DFT results

TASK run on aluminum in place of silicon close to where SiO2 meets the polar surfaces of the 4H polytype of SiC, site bound to 4 C in 4H-SiC, 1.4 Å from interface 2, where its (000-1) carbon face meets SiO2 (remark: one site in one model; the same calculation in HSE06 missed its lab check) finished: thermodynamic transition level ε(0/-1) relative to the 4H-SiC valence band maximum = 0.68 eV